rSCAN gives AgF<sub>2</sub>H (space group #194) (remark: doubtful) a harmonic mean of the directional hole effective masses of 5.775 m0.